{"formula": "tetragonal Au3Ag2", "sg": "P4/m, No. 83", "xc": "r2SCAN+rVV10", "bulk modulus B_0 [GPa]": 145}
{"formula": "ScHf4N4", "sg": "I4/m", "xc": "r2SCAN", "bulk modulus B_0 [GPa]": 222}
{"formula": "tetragonal Cu2ThSi2", "sg": "I4/mmm, No. 139", "xc": "r2SCAN", "bulk modulus B_0 [GPa]": 138}
{"formula": "Na4Cu3FeO8", "sg": "P2/m", "xc": "r2SCAN+U", "bulk modulus B_0 [GPa]": 83}
{"formula": "KAg3Cd2", "sg": "Cmcm", "xc": "r2SCAN", "bulk modulus B_0 [GPa]": 39}
{"formula": "rhombohedral AuNi8Sc3", "sg": "R3m, No. 160", "xc": "r2SCAN", "bulk modulus B_0 [GPa]": 164}
{"formula": "orthorhombic Ti2HfGe", "sg": "Cmcm, No. 63", "xc": "r2SCAN", "bulk modulus B_0 [GPa]": 134}
{"formula": "pekovite (SrSi2B2O8)", "xc": "r2SCAN", "bulk modulus B_0 [GPa]": 98}
{"formula": "Na2CrO4", "sg": "Cmcm", "xc": "r2SCAN", "bulk modulus B_0 [GPa]": 45}
{"formula": "Mg2ZrN2", "sg": "P-3m1", "xc": "r2SCAN+rVV10", "bulk modulus B_0 [GPa]": 121}
{"formula": "HgTeO3", "sg": "P-1", "xc": "r2SCAN", "bulk modulus B_0 [GPa]": 32}
{"formula": "tetragonal TiPbO3", "xc": "r2SCAN+U", "bulk modulus B_0 [GPa]": 71, "experimental value": "bulk modulus = 82.4 GPa (tetragonal perovskite, 298 K, Birch-Murnaghan fit with K0' fixed at 4, high-pressure X-ray diffraction)"}
{"formula": "orthorhombic Be2ZnS3", "sg": "Fdd2, No. 43", "xc": "r2SCAN", "bulk modulus B_0 [GPa]": 90}
{"formula": "tetragonal AlZn2AgS4", "sg": "I-42m, No. 121", "xc": "r2SCAN+rVV10", "bulk modulus B_0 [GPa]": 78}
{"formula": "rhombohedral LaLiTe2", "sg": "R-3m, No. 166", "xc": "r2SCAN", "bulk modulus B_0 [GPa]": 31}
{"formula": "monoclinic FeCu2Na3O6", "sg": "C2/m, No. 12", "xc": "r2SCAN+U", "bulk modulus B_0 [GPa]": 98}
{"formula": "Er2NiGe", "sg": "P21/m", "xc": "r2SCAN", "bulk modulus B_0 [GPa]": 90}
{"formula": "Ag3Hg2In3Te8", "sg": "P-4", "xc": "r2SCAN+rVV10", "bulk modulus B_0 [GPa]": 44}
{"formula": "orthorhombic MoInO4", "sg": "Cmmm, No. 65", "xc": "r2SCAN+U", "bulk modulus B_0 [GPa]": 209}
{"formula": "FeB-type HfSi", "sg": "Pnma, No. 62", "xc": "r2SCAN", "bulk modulus B_0 [GPa]": 159}
{"formula": "monoclinic In2Bi5O12", "sg": "C2/m, No. 12", "xc": "r2SCAN", "bulk modulus B_0 [GPa]": 114}
{"formula": "orthorhombic Mn2Ba2O5", "sg": "Ama2, No. 40", "xc": "r2SCAN+U", "bulk modulus B_0 [GPa]": 97}
{"formula": "tetragonal CuBa2Si2O7", "sg": "P-421m, No. 113", "xc": "r2SCAN+U", "bulk modulus B_0 [GPa]": 94}
{"formula": "WMo2NiB3", "sg": "Cmcm", "xc": "LDA", "bulk modulus B_0 [GPa]": 348}